First-principles data

r2SCAN meta-GGA gives substitutional Pt on the Rh site in BiRhSe (#198) (1 in 8) a ΔE_sub of 0.27 eV.
r2SCAN meta-GGA predicts that Al substituting for S in beta-GaS (P63/mmc) (1 in 16) (remark: doubtful: it includes the strain energy of another functional's geometry) has a ΔE_sub of 4.34 eV.
DFT (PBEsol) gives substitutional Sb on the Cr site in CrMoNb6 (#139) (1 in 4) a ΔE_sub of -0.31 eV.
PET-OMat-S (machine-learned potential) predicts that substitutional Si on the Al site (9-fold site) in Al3Ru (#136) (1 in 24) has a ΔE_sub of 0.17 eV.
r2SCAN meta-GGA predicts that a substitutional Pb atom in aluminium (#139) (1 in 36) has a ΔE_sub of 1.84 eV.
N12 predicts that Sn substituting for In in Ag2InSe2S (Cc) (1 in 6) (remark: doubtful: it includes the strain energy of another functional's geometry) has a ΔE_sub of -0.27 eV.
r²SCAN+D4 predicts that As substituting for O (site 2 of 3) in Ca3TeO6 (P21/c) (1 in 24) (remark: doubtful: it includes the strain energy of another functional's geometry) has a ΔE_sub of 7.23 eV.
optB86b-vdW predicts that substitutional Cd on the Al site in AlCuCr (#129) (1 in 8) (remark: doubtful: it includes the strain energy of another functional's geometry) has a ΔE_sub of 1.51 eV.
r2SCAN meta-GGA predicts that Zr substituting for Nb in Nb2Ga3Al3 (P-4m2) (1 in 8) (remark: doubtful) has a ΔE_sub of -0.25 eV.
DFT (PBEsol) predicts that substitutional Sb on the Mn site (site 2 of 2) in Bi2MnS4 (#2) (1 in 4) (remark: not the ground state; doubtful: it relaxed to a cell whose proportions differ from the given one's by over 8%) has a ΔE_sub of 1.10 eV.
r²SCAN-L predicts that substitutional W on the Mo site (site 3 of 3) in Mo5Nb6Ge (#12) (1 in 10) (remark: doubtful: it includes the strain energy of another functional's geometry) has a ΔE_sub of 0.24 eV.
PET-OMat-S (machine-learned potential) predicts that Pb substituting for Sn in Sr2Rh3Sn (R-3m) (1 in 4) has a ΔE_sub of 0.86 eV.
DFT (PBEsol) predicts that Pb substituting for Ga (next to 1 As, 2 P and 1 Sb) in Ga3PAsSb (Pmn21) (1 in 12) (remark: doubtful) has a ΔE_sub of 1.48 eV.
DFT (PBEsol) gives Hf substituting for Nb (4-fold site) in NaNb3O8 (Pmmn) (1 in 12) a ΔE_sub of 0.59 eV.
HSE06 hybrid DFT predicts that substitutional Ge on the In site (site 4 of 6) in In6Ag2Au5Sb2 (#1) (1 in 12) has a ΔE_sub of 0.84 eV.
DFT (PBEsol) gives substitutional Nb on the Zr site in TaZrK2O6 (#225) (1 in 4) a ΔE_sub of -0.35 eV.
HSE06 hybrid DFT predicts that substitutional Ca on the La site (7-fold site) in BiLa3O7 (#63) (1 in 12) has a ΔE_sub of 3.94 eV.
rMS-RPBEl gives substitutional Bi on the Sn site in SnIn2ZnO6 (#146) (1 in 7) (remark: doubtful: it includes the strain energy of another functional's geometry) a ΔE_sub of 2.62 eV.
r2SCAN meta-GGA predicts that substitutional B on the C site in ZnV4GeC2 (#187) (1 in 8) has a ΔE_sub of 0.77 eV.
PET-OMat-S (machine-learned potential) predicts that Hg substituting for Cd (site 4 of 4) in Cd4Zn4SSe7 (Pm) (1 in 8) has a ΔE_sub of 0.89 eV.
DFT (PBEsol) predicts that substitutional Cd on the Ag site in AgYS2 (#10) (1 in 8) has a ΔE_sub of 0.61 eV.
PET-OMat-S (machine-learned potential) gives Rb substituting for K (site 1 of 2) in K2ScTlCl6 (R3) (1 in 8) a ΔE_sub of 0.00 eV.
HSE06 hybrid DFT predicts that substitutional Ga on the Sn site in SnMo6Se8 Chevrel phase (1 in 4) (remark: doubtful: the cell isn't fully relaxed) has a ΔE_sub of 0.09 eV.
SCAN gives Mg substituting for Ti in Ti3Al (P63/mmc) (1 in 18) (remark: doubtful: it includes the strain energy of another functional's geometry) a ΔE_sub of 0.89 eV.
MACE-MPA-0 (machine-learned potential) predicts that Te substituting for Cl in PbCO2Cl (C2/m) (1 in 8) has a ΔE_sub of 2.25 eV.
HSE06 hybrid DFT predicts that substitutional Nb on the Mo site (site 1 of 2) in α-nickel(II) molybdate (#12) (1 in 4) (remark: doubtful: it includes the strain energy of another functional's geometry) has a ΔE_sub of -0.21 eV.
HSE06 hybrid DFT predicts that substitutional In on the Cd site in CdCu2GeTe4 (#121) (1 in 5) (remark: doubtful: it includes the strain energy of another functional's geometry) has a ΔE_sub of 0.58 eV.
HSE06 hybrid DFT predicts that Ga substituting for Hg in Mg2HgS3 (Fdd2) (1 in 4) (remark: doubtful: it includes the strain energy of another functional's geometry) has a ΔE_sub of 0.30 eV.
r²SCAN+rVV10+SOC predicts that substitutional Ba on the Sr site in Pt3SrP (#12) (1 in 6) (remark: doubtful: it includes the strain energy of another functional's geometry) has a ΔE_sub of 0.38 eV.
HSE06 hybrid DFT predicts that substitutional S on the P site (site 1 of 2) in Al3P2Sb (#156) (1 in 18) (remark: doubtful: it includes the strain energy of another functional's geometry) has a ΔE_sub of 0.51 eV.
GAM predicts that substitutional Hf on the Au site in beta-AuTi3 (#223) (1 in 8) (remark: doubtful: it includes the strain energy of another functional's geometry) has a ΔE_sub of 1.55 eV.
optB88-vdW gives Si substituting for Ga in BaZnGa (P-6m2) (1 in 8) (remark: doubtful: it includes the strain energy of another functional's geometry) a ΔE_sub of -0.18 eV.